Relaxed structures from a DFT study of the gas-phase ligand exchange Hf(N(CH3)2)4 + SiCl4 → Hf(N(CH3)2)3Cl + SiCl3N(CH3)2

They can include metastable forms and fragments. Learned potentials proposed many of the starting structures.

The reactants' complex (8 C, 4 Cl, 24 H, 1 Hf, 4 N and 1 Si atoms, singlet), relaxed in ωB97X-D3(BJ):
42
pbc="F F F"
Hf -0.155 -0.211 0.122
C -0.066 0.93 2.935
H -0.951 0.276 2.92
H 0.592 0.588 3.758
H -0.409 1.953 3.186
N 0.619 0.897 1.653
C 1.807 1.721 1.668
H 2.541 1.373 2.421
H 1.571 2.779 1.904
H 2.316 1.71 0.692
C -0.304 2.828 -0.862
H 0.766 2.916 -0.624
H -0.562 3.61 -1.592
H -0.873 2.991 0.058
N -0.57 1.484 -1.425
C 0.277 1.356 -2.633
H 0.161 0.37 -3.094
H 0.021 2.134 -3.368
H 1.333 1.48 -2.351
C 2.722 -0.597 -1.121
H 3.539 -1.145 -0.611
H 2.807 0.459 -0.823
H 2.92 -0.649 -2.21
N 1.423 -1.136 -0.786
C 1.301 -2.525 -1.199
H 0.319 -2.931 -0.914
H 2.078 -3.16 -0.731
H 1.401 -2.632 -2.297
C -0.291 -2.426 1.928
H 0.726 -1.993 1.899
H -0.632 -2.378 2.981
H -0.196 -3.493 1.649
N -1.185 -1.708 1.034
C -2.528 -2.238 1.036
H -3.173 -1.672 0.35
H -2.984 -2.187 2.045
H -2.547 -3.299 0.719
Cl -2.6 1.179 0.432
Si -2.393 1.088 -1.694
Cl -1.77 -0.921 -2.085
Cl -2.62 2.644 -3.061
Cl -4.433 0.535 -1.908
